formula & system & theory & ¹⁴N isotropic hyperfine coupling constant [MHz] & ¹⁴N anisotropic hyperfine constant b (A∥ = a + 2b) [MHz] & ¹⁴N NQCC [MHz] & net spin within the atom's Voronoi cell [electrons] \\
\hline
β-Si$_{3}$N$_{4}$ & interstitial Ti atom (Ti$_\text{i}$), charge +1, spin 3/2, about S6 symmetry, nucleus: N with 3 Si at 1.71 to 1.73 Å, 4.46 Å from the atom with the most spin, mean of 6 alike & DD-PBE0 on HSE06 geometries & 0.49 & 0.10 & -2.39 & 0.002 \\